Simulation summary

We ran DFT-r2SCAN on a (001)-oriented surface of BaAg2O2 (space group I41/amd) (half a layer of Ag termination above O, from the bulk band edges) and found that its ionization energy is 4.10 eV.
We ran DFT-HSE06 on the Y_Hf–Lu_Hf center in baddeleyite-type HfO2 and found that its total spin moment for q = 0 is 0 μB and its total spin moment for q = -2 is 0 μB.
When a H_i center in stibnite-type Bi2S3 is calculated with DFT-HSE06, the transition level ε(1+/1−) measured from the VBM is 1.80 eV and the transition level ε(1+/1−) measured down from the CBM is 0.19 eV.
We ran r²SCAN+rVV10 with HSE06 band edges on a Sb_Si center in chalcopyrite CdSiSb2 (growth conditions most conducive to defect formation) (remark: further charges may be stable) and found that its formation energy ΔEf with the Fermi level at the center of the bandgap is 0.61 eV.
We ran DFT-HSE06 on a N_B center in hexagonal BN (remark: further charges may be stable) and found that its zero-phonon transition energy for electron capture by the q = +1 defect is 3.61 eV, its lattice reorganization energy λ (e⁻ capture, initial q = +1) is 0.83 eV, its avg. phonon energy (e⁻ capture at q = +1) is 96 meV, its S (Huang–Rhys, lower bound) for e⁻ capture at q = +1 is 8.6, its configuration-coordinate crossing-point barrier for electron capture by the +1 charge state is 2.35 eV and its peak photon energy emitted if electron capture by the +1 charge state is radiative is 2.78 eV.
We ran DFT-r2SCAN on the (100) surface of GaTi4S8 (space group F-43m) (ending in 2 S over 2 S and 2 Ti) and found that its direction-averaged surface stress (tensile positive) is 1.1 N/m.
We ran DFT-r2SCAN on a (110)-oriented surface of ScZrAl2 (space group P4/mmm) (ScZrAl2 termination above ScZrAl2) and found that its direction-averaged surface stress (tensile positive) is 2.4 N/m.
When a (0001)-oriented surface of LaPdTl (space group P-62m) (Pd2Tl3 termination above La3Pd) is calculated with DFT-r2SCAN, the workfunction is 3.87 eV.